Computed values

Sc3Rh2PtGa3 (space group P-62m) / DFT (r2SCAN) / bare conduction-electron plasma energy E_p: 3.67 eV / lowest of the three principal unscreened plasma energies: 3.14 eV / lowest plasmon energy: 12.34 eV / solar absorptivity of the opaque material: 41 % / light transmittance τ_v of a 10 nm layer: 25 % / width of the hyperbolic region: 0.00 eV
Sr2Ni4GaGe3 (space group P-4m2) / DFT (r2SCAN) / bare conduction-electron plasma energy E_p: 4.43 eV / lowest of the three principal unscreened plasma energies: 3.36 eV / lowest plasmon energy: 13.93 eV / −Re(ε)/Im(ε) at a wavelength of 633 nm: 0.75 / solar absorptivity of the opaque material: 37 % / light transmittance τ_v of a 10 nm layer: 41 %
La2YP2 (space group P4/mbm) / r2SCAN+rVV10 / bare conduction-electron plasma energy E_p: 2.79 eV / lowest of the three principal unscreened plasma energies: 2.51 eV / lowest plasmon energy: 14.68 eV / solar absorptivity of the opaque material: 59 % / light transmittance τ_v of a 10 nm layer: 42 % / width of the hyperbolic region: 0.00 eV
CuGa2Se4 (space group I-42m) / DFT (r2SCAN) / bare conduction-electron plasma energy E_p: 2.66 eV / lowest of the three principal unscreened plasma energies: 1.82 eV / lowest plasmon energy: 1.28 eV / energy width of the transparent range above the plasmon: 0.00 eV / solar absorptivity of the opaque material: 72 % / light transmittance τ_v of a 10 nm layer: 84 %
BaRhSn (space group P21/c) / DFT (r2SCAN) / bare conduction-electron plasma energy E_p: 1.98 eV / lowest of the three principal unscreened plasma energies: 1.56 eV / lowest plasmon energy: 10.70 eV / solar absorptivity of the opaque material: 51 % / light transmittance τ_v of a 10 nm layer: 37 % / width of the hyperbolic region: 0.00 eV
Sr3Rh4Pb13 (space group Pm-3n) / DFT (r2SCAN) / bare conduction-electron plasma energy E_p: 2.35 eV / lowest plasmon energy: 12.33 eV / −Re(ε)/Im(ε) at a wavelength of 633 nm: 0.30 / solar absorptivity of the opaque material: 38 % / light transmittance τ_v of a 10 nm layer: 22 % / interband ε_2 averaged over 800–2500 nm: 44
Na2AuSb2 (space group C2/m) / r2SCAN+rVV10 / bare conduction-electron plasma energy E_p: 3.12 eV / lowest of the three principal unscreened plasma energies: 2.34 eV / lowest plasmon energy: 12.43 eV / solar absorptivity of the opaque material: 59 % / light transmittance τ_v of a 10 nm layer: 34 % / width of the hyperbolic region: 0.03 eV
Y3Ni2In4 (space group P-6) / DFT (r2SCAN) / bare conduction-electron plasma energy E_p: 3.07 eV / lowest of the three principal unscreened plasma energies: 1.63 eV / lowest plasmon energy: 13.16 eV / solar absorptivity of the opaque material: 44 % / light transmittance τ_v of a 10 nm layer: 21 % / width of the hyperbolic region: 0.39 eV
Y2Cu2Ge3 (space group Cmcm) / DFT (r2SCAN) / bare conduction-electron plasma energy E_p: 2.92 eV / lowest of the three principal unscreened plasma energies: 1.95 eV / lowest plasmon energy: 15.60 eV / solar absorptivity of the opaque material: 48 % / light transmittance τ_v of a 10 nm layer: 21 % / width of the hyperbolic region: 0.00 eV
Au4BiSb (space group F-43m) / DFT (r2SCAN) / bare conduction-electron plasma energy E_p: 4.70 eV / lowest plasmon energy: 11.57 eV / solar absorptivity of the opaque material: 41 % / light transmittance τ_v of a 10 nm layer: 17 % / interband ε_2 averaged over 800–2500 nm: 35
MgPd2 (space group Pnma) / DFT (r2SCAN) / bare conduction-electron plasma energy E_p: 4.68 eV / lowest of the three principal unscreened plasma energies: 3.74 eV / −Re(ε)/Im(ε) at a wavelength of 633 nm: 0.52 / solar absorptivity of the opaque material: 35 % / light transmittance τ_v of a 10 nm layer: 28 % / width of the hyperbolic region: 0.00 eV
Ca2Ni3GaSi4 (space group P-4m2) / DFT (r2SCAN) / bare conduction-electron plasma energy E_p: 5.02 eV / lowest of the three principal unscreened plasma energies: 3.77 eV / lowest plasmon energy: 16.33 eV / −Re(ε)/Im(ε) at a wavelength of 633 nm: 0.17 / solar absorptivity of the opaque material: 41 % / light transmittance τ_v of a 10 nm layer: 38 %